DFT results

With DFT (r2SCAN), we obtain for Ag diffusing along the (11-22)[1-100] STGB of hcp Ru (remark: this method missed its lab check) a migration energy of the Ag–vacancy pair on Ru sites along [1-100] of 2.17 eV and a migration energy of the Ag–vacancy pair on Ru sites along [11-2-3] of 1.65 eV.